Simulation summary

scheelite-type BaMoO4 (space group I41/a)
functional: HSE06, on the structure from r²SCAN+U
ε∞ (HSE06): 3.25

Hf2SnO6 (space group Pbcn)
functional: HSE06, on the structure from r²SCAN
ε∞ (HSE06): 4.05

tetragonal B2CS (space group No. 122)
functional: HSE06, on the structure from r²SCAN
ε∞ (HSE06): 7.13

orthorhombic ZnBe2N2 (space group No. 38)
functional: HSE06, on the structure from HSE06
ε∞ (HSE06): 4.78

monoclinic LiAl(CN2)2 (space group No. 12)
functional: HSE06, on the structure from r²SCAN
ε∞ (HSE06): 3.41

CsTlPdF6 (space group F-43m)
functional: HSE06, on the structure from r²SCAN+rVV10
ε∞ (HSE06): 2.59

monoclinic BeB2C2 (space group No. 9)
functional: HSE06, on the structure from r²SCAN
ε∞ (HSE06): 6.91

rhombohedral LuWN3 (space group No. 161)
functional: HSE06, on the structure from r²SCAN+rVV10
ε∞ (HSE06): 9.67

rhombohedral Mg4CdS5 (space group No. 166)
functional: HSE06, on the structure from r²SCAN+rVV10
ε∞ (HSE06): 5.35

tetragonal indium(I) tetrafluoroborate (space group No. 121)
functional: HSE06, on the structure from r²SCAN
ε∞ (HSE06): 2.24

hexagonal La3CuSiS7 (space group No. 173)
functional: HSE06, on the structure from r²SCANh
ε∞ (HSE06): 6.11

triclinic BeH2B2O5 (space group No. 1)
functional: HSE06, on the structure from r²SCAN0
ε∞ (HSE06): 2.78